## Ti5Si3 (P6_3/mcm), off-center N on Ti's site, Ti site, Wyckoff position 4d
PBEsol results
remark: not checked against measurements
formation energy above that of the most favorable N site, at the Ti-rich extreme where the formation energy of a native defect falls to zero: 7.16 eV
formation energy above that of the most favorable N site, at the Si-rich extreme where the formation energy of a native defect falls to zero: 5.74 eV
defect formation energy relative to the lowest-energy N site, with chemical potentials halfway between their extremes: 6.45 eV

## C on O's site in a stack of monoclinic ZrO2(010) between TiN(001) electrodes, 3.1 Å from the electrode's outer plane at interface 1, in the monoclinic ZrO2, at a site bonded to 1 Ti + 2 Zr, 9.2×10¹³ per cm²
HSE06 results
remark: one site in one model; the defect moves or rebonds away from this site
number of electrons donated to the metal gate by the defect, Bader partitioning: -0.61
net atomic charge of C from Bader analysis: -1.85 e

## wurtzite ZnO with Be on 25% of the cation sites, (0001) film at -3% biaxial strain, one quasi-random Zn36Be12O48 cell
r²SCAN results
remark: the same calculation in r2SCAN+rVV10 missed its lab check
high-frequency dielectric constant perpendicular to the c axis: 3.81
high-frequency dielectric constant parallel to the c axis: 4.01

## amorphous SiO2 with 2.1 OSiMe3/nm² and 2.1 OH/nm², band of the symmetric C-H stretch of CH3 bonded to Si (9 modes per cell), 1.5 nm² surface cell
rev-vdW-DF2 results
remark: such values missed their lab check in r2SCAN+rVV10; one small patch, and a learned potential made the glass
mean harmonic wavenumber weighted by IR intensity: 2934 cm⁻¹

## Si(110), with one H on each top Si atom, etch step (*Si)(*SiH)2SiH + H2O(g) + H2O(g) → (*Si)(*SiH)2Si(OH) + H2(g) + H2O(g) (H2O replacing H, with a second H2O as the proton's relay), 1.25 nm² cell
r²SCAN+rVV10 results
TS imaginary frequency (lower bound): 932 cm⁻¹

## B-Ta2O5 (C2/c), Si_O, 4e Wyckoff site, 2 Ta neighbours, mean distance 1.91 Å
DD-RSH-CAM results
lowest value of q among the stable charge states: -2 e

## an O vacancy holding one H in amorphous In-Zn oxide (In:Zn = 1:5), charge -1, with H bonded to Zn at 1.59 Å, Zn at 1.89 Å, and 2.44 Å from the nearest O
r²SCAN results
remark: a learned potential made the glass; this method's wavenumbers just missed their lab check
highest harmonic vibrational frequency of H: 1710 cm⁻¹
net Bader charge of H: -0.43 e

## Ca interstitial in a-SiBCN with 8% H, total charge +2, E_F halfway between the band edges, sample mean over cells with the metal at each cell's lowest-energy site
r²SCAN results
remark: not checked against measurements; the glass is a bond-switching model; the guest binds to a flaw of the glass in some cells; the glass settled further in some cells
E_sol vs. bulk Ca: -1.64 eV
solution energy relative to a free Ca atom: -3.74 eV

## otherwise clean In0.25Ga0.75N(10-10), reaction CH3* + H* → CH4(g) (recombinative desorption) at two bonded surface atoms (Ga-CH3 and N-H), 1.39 nm² cell
r²SCAN+rVV10 results
remark: one random arrangement of the alloy
ZPE contribution to the activation energy: -0.14 eV
zero-point energy correction to the reaction energy to the separated products: -0.07 eV

## 4H-SiC, Ag_i diffusion, path: the lowest for long-range travel within one plane, charge +1
PBEsol results
remark: a rival form or path lies close; not checked against measurements
activation volume for migration (positive when the barrier increases with pressure): 1.6 Å³
dE_m/dε for in-plane biaxial strain, (001) plane (ε > 0 in tension): 61 meV/%
lowest (signed) strain coefficient of the migration energy among orientations, under uniaxial tension along [100]: 13 meV/%
max. dE_m/dε over orientations (uniaxial stress ∥ [100], tensile ε > 0): 44 meV/%

## monoclinic ZrO2 (P21/c), Pb on Zr's site, charge -2, atom: O with 2 Zr at 1.96 to 2.08 Å and 1 Pb at 2.29 Å, 2.3 Å from the defect
r²SCAN results
ground-state q_Bader(O): -1.27 e
change in O Bader charge relative to the perfect crystal: 0.03 e

## amorphous mixed oxide of indium, gallium and zinc in the atomic proportions 1:1:2, O atom (bonded to 2 In and 2 Zn; 3.36 Å from the defect) at an O vacancy (charge +2; the missing O was bonded to 1 Ga and 2 Zn; nearest metals Zn at 2.4 Å, Zn at 2.5 Å, Ga at 3.0 Å, Zn at 3.6 Å and Zn at 3.6 Å)
LAK on r²SCAN geometries results
remark: such values missed their lab check; a learned potential made the glass
¹⁷O NMR quadrupolar coupling parameter C_Q: 2.17 MHz

## clean (110)-oriented RuAl surface, C atom (in C2H5; bonded to 3 H and C, and to Ru of the surface; one of 2 alike) of reacted GaEt3 (split into C2H5Ga (on Al and Ru) and 2 × C2H5 (on Ru)), areal coverage of 1.00 per square nanometer
r²SCAN on r²SCAN+rVV10 geometries results
remark: other products may be lower
Bader atomic charge q(C) in the electronic ground state: -0.07 e
atoms-in-molecules (AIM) charge on C with the core vacancy present and its charge counted: -1.09 e
adsorbate's uptake of Bader electrons in response to core ionisation (overstates the charge transfer): 0.67

## polar dissociation of an isolated C2F3I molecule to C2F3⁺ and I⁻ by electron impact, parent molecule: trifluoroiodoethylene
B2GP-PLYP-D3(BJ)//ωB97X-D3(BJ) results
remark: not checked against measurements; a ground state's spin is unsure
thermochemical onset at 0 K: 9.89 eV

## [SnF(OH)2]⁻ dissolved in water, singlet trigonal-pyramidal species
B3LYP-D4/C-PCM with no outer waters results
length of the Sn–F bond: 2.110 Å
Sn–O(hydroxide) bond distance: 2.110 Å

## single Ge-for-Mo substitution in the uppermost atomic plane of Mo(100)
rev-vdW-DF2 results
remark: this method missed its lab check on pure metals
E_sub (Ge replacing Mo, solid Ge and Mo as references): -1.77 eV
segregation energy E_seg with respect to the same type of site at a depth of 4.6 Å (negative if this site is favoured): -2.20 eV

## ordered Hf0.5Zr0.5O2 (Pc), W_Hf, spin state with total moment 3 μB for defect charge -1 and 2 μB for defect charge -2
r²SCAN results
remark: one charge is never the lowest (negative U); the host also self-traps holes; such values missed their lab check
emission FWHM at 0 K for hole capture in charge state -2: 0.49 eV

## perovskite SrTiO3 with 5 Sr replaced by Ca in a supercell of 8 formula units, one quasi-random cell, stress-free, space group Pm
r²SCAN+rVV10 results
remark: not checked against measurements
mean Sr–X distance (X = bonded atom): 2.638 Å
shortest Sr–ligand distance: 2.460 Å
ECN of Sr: 9.4
largest deviation of Sr from its ideal lattice site: 0.07 Å
mean Ca–X distance (X = bonded atom): 2.524 Å
shortest Ca–ligand distance: 2.368 Å

## aqueous cleavage of the Si-O bond of Si(CH3)3-OSi(OH)3 (a cluster model of a silylated oxide or low-k film) by acid hydrolysis with H3O⁺, adduct-free direct pathway, 1 M etchant, 3 added explicit waters
DLPNO-CCSD(T)/CBS//B3LYP-D4 plus ωB97M-V/SMD solvation results
remark: this method missed its lab check; the change with temperature is unreliable; probably too high, as the hydronium must stay beside the bond
decadic logarithm of the Eyring–Polanyi rate per bond in s⁻¹ at 80 °C with etchant at 1 mol dm⁻³: -3.6
decadic logarithm of the Eyring–Polanyi rate per bond in s⁻¹ at 160 °C with etchant at 1 mol dm⁻³: -2.2

## gas-phase dissociative ionization e⁻ + Ru(MeCp)H → Ru(MeCp)⁺ + H + 2 e⁻
ωB97M-V//ωB97X-D3(BJ) results
remark: not checked against measurements
thermochemical onset at 0 K: 8.76 eV

## the aqueous cleavage of the Si-O bond of SiF2-O in the ring SiF2O(SiH2O) (a cluster model of strained SiO2) by F⁻, 3 further explicit waters, etchant at 1 mol/L, associative path
ωB97M-V/SMD//B3LYP-D4 results
remark: this method missed its lab check
Gibbs free energy of the reactant complex relative to the separated reactants at 25 °C: 38.9 kJ mol⁻¹
relative Gibbs energy of the intermediate adduct (25 °C, separated reactants taken as zero): -71.6 kJ mol⁻¹
ΔG‡(TS2) with respect to the separated reactants for Si–O bond scission at 25 °C: -54.5 kJ mol⁻¹
product-complex free energy at 25 °C, referenced to the free reactants: -137.7 kJ mol⁻¹

## Ru(cyclo[C(C(CH3)2)CHCHC(CH3)CHCH])(chd) adsorbed on Ru(10-11), chd: 1,3-cyclohexadiene
r²SCAN+rVV10//rev-vdW-DF2 results
remark: the same calculation in rev-vdW-DF2 missed its lab check
formation energy relative to Ru(s), CH4(g) and H2(g): 12.72 eV

## gaseous TeBr
ωB97M-V//PBE0-D3(BJ) results
remark: spin-orbit coupling is treated only roughly
spin multiplicity 2S+1 of the electronic ground state: 2

## RhAl/Al0.67Sc0.33N/RhAl stack in short circuit ((0001)-oriented wurtzite film, Al-terminated (001) electrodes), thickness 8 cation layers, zigzag-chain ordering of the minority cation, RhAl in the CsCl structure strained to the film's in-plane lattice, single domain, abrupt interfaces
r²SCAN+rVV10 results
remark: the same calculation in HSE06 missed its lab check; the electrode is strained by up to 5.3%
electron SBH at the interface on the tail side of the polarization vector: 0.42 eV
electron Schottky barrier height with polarization pointing toward the interface: 1.54 eV
p-type SBH (polarization away from the interface): 3.02 eV
p-type Schottky barrier with polarisation pointing towards the interface: 1.90 eV

## gaseous HfCl4(OH2), name: aquatetrachlorohafnium
ωB97M-V without VV10//ωB97X-D3(BJ) results
remark: not checked against measurements
isotropic static electronic polarizability: 15.3 Å³

## amorphous InGaZnO4 (cooled at 270 K/ps), In atom (with a share of the trapped electrons; neighbours O at 2.09, 2.22, 2.27, 2.39 and 2.43 Å; nearest metal In at 2.84 Å; 3.17 Å from the defect) at interstitial H (charge -1; as a hydroxyl; nearest metals Ga at 2.3 Å, Ga at 2.3 Å, Zn at 2.4 Å, Zn at 2.5 Å and In at 3.2 Å)
r²SCAN results
remark: not checked against measurements; a learned potential made the glass; metals trap two of the electrons, and in HSE06 such forms are almost never as stable as charge +1; includes a lasting rearrangement of the glass; without the cell's charged background, about 0.2 eV higher per unit of positive charge; with the core hole its sign may differ
In 1s XPS binding energy shift (initial-state approximation) referenced to the mean of all In sites in the defect-free film: 0.25 eV
initial-state chemical shift of the In 1s XPS binding energy from the same atom's defect-free value: -0.05 eV

## gas-phase reaction AlMe3 → AlMe2 + Me
PBE0-D3(BJ) results
remark: not checked against measurements
bond dissociation enthalpy (BDE) at 298 K: 332.0 kJ mol⁻¹
ΔrS(298 K, 1 bar): 150 J/(mol K)

## pair of neutral Ga and Ta atoms in vacuum, lowest state found, referenced to the free atoms
scalar-relativistic PBE0 results
remark: not checked against measurements; lacks spin-orbit coupling, which matters here
E_int at R = 1.6 Å: 11.55 eV
E_int at R = 1.8 Å: 4.180 eV
E_int at R = 2 Å: 0.701 eV
E_int at R = 2.2 Å: -1.034 eV
E_int at R = 2.4 Å: -1.813 eV

## gaseous B(SiCl3)Cl2, name: dichloro(trichlorosilyl)borane
CCSD(T)//ωB97X-D3(BJ) results
remark: not checked against measurements
first vertical ionization energy: 10.83 eV
adiabatic ionization energy (AIE): 9.99 eV
VEA: 1.01 eV
adiabatic electron affinity E_ea: 1.54 eV
vertical electron detachment energy of the anion: 2.02 eV

## polar orthorhombic (Pca21) Hf0.5Zr0.5O2 with Pb on 3.12% of the cation sites and compensating vacancies on 1.56% of the O sites, cell relaxed to zero stress, single Zr16Hf15PbO63 SQS, lowest-energy polarization inversion path found with no imposed uniformity, 32 f.u.
PBEsol results
remark: not checked against measurements; the saddle is unconfirmed
polarisation switching barrier: 44.3 meV per formula unit

## pair of neutral Kr and Re atoms in vacuum, lowest unrestricted SCF solution located
scalar-relativistic r²SCAN results
total spin squared ⟨S²⟩ at an interatomic distance of 2.4 Å: 8.78
total spin squared ⟨S²⟩ at an interatomic distance of 2.6 Å: 8.79
total spin squared ⟨S²⟩ at an interatomic distance of 2.8 Å: 8.79
total spin squared ⟨S²⟩ at an interatomic distance of 3 Å: 8.79
total spin squared ⟨S²⟩ at an interatomic distance of 3.25 Å: 8.79
total spin squared ⟨S²⟩ at an interatomic distance of 3.5 Å: 8.79

## initially bare diamond(100), with symmetric dimers (2×1), after adsorbing 15.8 F per nm², 1.01 nm² cell
r²SCAN+rVV10 results
remark: r2SCAN+rVV10's magnetism here may be an artefact; this method missed its lab check on level shifts
energy of the slab's highest occupied electronic state, with the vacuum level at zero: -8.27 eV
E_CBM − E_vac of the slab: -4.60 eV